DFT results

V_{C}–H_{i} in 4H-SiC (4H polytype, charge -1, C1 symmetry, local vibrational mode: the 2nd highest of 2, a bend or wag of H across its bonds to Si and Si) was studied in PBEsol at r2SCAN's lattice, where its harmonic wavenumber (96-site cell) equals 1016 cm-1. Within DFT-r2SCAN, N_{i} in Si (charge 0, Cs symmetry, local vibrational mode: the highest of 4) is found to have a harmonic wavenumber of 888 cm-1, a harmonic wavenumber (64-site cell, one k-point) of 901 cm-1, a harmonic wavenumber (¹⁵N in place of ¹⁴N at the defect's N) of 865 cm-1 and a harmonic wavenumber (³⁰Si in place of ²⁸Si at a Si 1.73 Å from the defect's N) of 884 cm-1. Within HSE06 at r2SCAN's lattice, interstitial O next to interstitial O in monoclinic HfO2 (space group P21/c) (charge -2, C1 symmetry, local vibrational mode: the only one, mainly a stretch of O-O) (remark: its lab check passed, but had no case like this) is found to have a harmonic wavenumber of 1049 cm-1. Within DFT-r2SCAN, C_{Si}–H_{i} in beta-Si3N4 (space group P63/m) (charge -3, C1 symmetry, local vibrational mode: the 2nd highest of 3 found about its light atoms, a bend or wag of H across its bond to C) (remark: further local modes may be missing) is found to have a harmonic wavenumber of 1428 cm-1.